PBEsol run on antimony at the Σ13 (320)[001] symmetric tilt boundary of face-centered cubic Cu, A = 0.69 nm² per solute (remark: the same calculation in r2SCAN missed its lab check) finished: energy change on moving the solute from a substitutional site in bulk Cu to the most stable segregation site = -0.99 eV